Computed values

Calculations on Ti₂V₅W₅ [P3m1] with r²SCAN yield a states at Fermi level with spin-orbit coupling of 0.84 per eV per atom and a cohesive energy with spin-orbit coupling of 5.90 eV/atom.
Calculations on Hf₃P [P4₂/n] with r²SCAN yield an energy of formation of -0.86 eV per atom.
Calculations on Ca₃Pt [Pnma] with r²SCAN yield a nearest neighbours (Ca–Pt) of 2.85 Å.
Calculations on B₂CrO₆Y [R3̄] with r2SCAN+U shifted to the HSE06 gap yield a refractive index at 589 nm (across c) of 1.89 and a refractive index at 589 nm (along c) of 1.81.
With r²SCAN, we obtain for RuS₂ (ruthenium disulphide) [Pnnm] a gap slope with pressure of 7.3 meV/GPa, a calculated gap slope with log volume of -1.26 eV, a calculated least direct gap slope with log volume of -0.90 eV and a hydrostatic bulk modulus of 172 GPa.
Calculations on CuHf₅Sn₃ [P6₃/mcm] with r²SCAN yield an absorption of a small sphere in water (400 to 700 nm) of 14 μm²/μm³ and an absorption of a small sphere in water (700 to 1350 nm) of 6.2 μm²/μm³.
Calculations on Ir₉La₂Y [R3̄m] with r²SCAN yield a volume of 18.2 Å³ per atom.
Calculations on BaN₂O₂Si₂ [Cmc2₁] with r2SCAN+SOC yield a valence spin splitting of 0.00 meV and a conduction spin splitting of 0.00 meV.